Calculated properties

[scalar-relativistic r2SCAN] isolated system of one neutral antimony atom and one neutral platinum atom, lowest electronic state found, classical scattering, repulsive part of the potential, Sb projectile on a stationary Pt target, lab-frame energy (remark: not checked against measurements): −(1/N)(dE/dx)_n at E = 162 eV = 437 eV Å², −(1/N)(dE/dx)_n at E = 487 eV = 874 eV Å², −(1/N)(dE/dx)_n at E = 1624 eV = 1690 eV Å², −(1/N)(dE/dx)_n at E = 4872 eV = 2850 eV Å²
[scalar-relativistic r2SCAN] isolated system of one neutral hydrogen atom and one neutral platinum atom, lowest electronic state found, classical scattering, repulsive part of the potential, Pt projectile on a stationary H target, lab-frame energy (remark: not checked against measurements): −(1/N)(dE/dx)_n at E = 19454 eV = 231 eV Å², −(1/N)(dE/dx)_n at E = 58361 eV = 354 eV Å², −(1/N)(dE/dx)_n at E = 194536 eV = 463 eV Å², −(1/N)(dE/dx)_n at E = 583607 eV = 513 eV Å²
[scalar-relativistic r2SCAN] isolated system of one neutral sulfur atom and one neutral potassium atom, lowest electronic state found, classical scattering, repulsive part of the potential, K projectile on a stationary S target, lab-frame energy (remark: not checked against measurements): −(1/N)(dE/dx)_n at E = 222 eV = 373 eV Å², −(1/N)(dE/dx)_n at E = 666 eV = 647 eV Å², −(1/N)(dE/dx)_n at E = 2220 eV = 933 eV Å², −(1/N)(dE/dx)_n at E = 6659 eV = 1210 eV Å²
[scalar-relativistic r2SCAN] isolated system of one neutral zinc atom and one neutral strontium atom, lowest electronic state found, classical scattering, repulsive part of the potential, Zn projectile on a stationary Sr target, lab-frame energy (remark: not checked against measurements): −(1/N)(dE/dx)_n at E = 175 eV = 349 eV Å², −(1/N)(dE/dx)_n at E = 524 eV = 637 eV Å², −(1/N)(dE/dx)_n at E = 1746 eV = 1190 eV Å², −(1/N)(dE/dx)_n at E = 5239 eV = 1870 eV Å²
[scalar-relativistic r2SCAN] an isolated pair of neutral Sc and Cr atoms, lowest electronic state found, classical scattering by the repulsive part of the potential, Sc striking Cr at rest, by laboratory energy (remark: not checked against measurements): −(1/N)(dE/dx)_n at E = 186 eV = 277 eV Å², −(1/N)(dE/dx)_n at E = 559 eV = 503 eV Å², −(1/N)(dE/dx)_n at E = 1865 eV = 903 eV Å², −(1/N)(dE/dx)_n at E = 5594 eV = 1300 eV Å²
[scalar-relativistic r2SCAN] isolated system of one neutral potassium atom and one neutral tellurium atom, lowest electronic state found, classical scattering, repulsive part of the potential, K projectile on a stationary Te target, lab-frame energy (remark: not checked against measurements): −(1/N)(dE/dx)_n at E = 131 eV = 231 eV Å², −(1/N)(dE/dx)_n at E = 392 eV = 406 eV Å², −(1/N)(dE/dx)_n at E = 1306 eV = 676 eV Å², −(1/N)(dE/dx)_n at E = 3919 eV = 994 eV Å²
[scalar-relativistic r2SCAN] isolated system of one neutral zinc atom and one neutral tin atom, lowest electronic state found, classical scattering, repulsive part of the potential, Zn projectile on a stationary Sn target, lab-frame energy (remark: not checked against measurements): −(1/N)(dE/dx)_n at E = 155 eV = 315 eV Å², −(1/N)(dE/dx)_n at E = 465 eV = 609 eV Å², −(1/N)(dE/dx)_n at E = 1551 eV = 1110 eV Å², −(1/N)(dE/dx)_n at E = 4652 eV = 1750 eV Å²
[scalar-relativistic r2SCAN] isolated system of one neutral copper atom and one neutral gallium atom, lowest electronic state found, classical scattering, repulsive part of the potential, Ga projectile on a stationary Cu target, lab-frame energy (remark: not checked against measurements): −(1/N)(dE/dx)_n at E = 210 eV = 373 eV Å², −(1/N)(dE/dx)_n at E = 629 eV = 713 eV Å², −(1/N)(dE/dx)_n at E = 2097 eV = 1270 eV Å², −(1/N)(dE/dx)_n at E = 6292 eV = 1930 eV Å²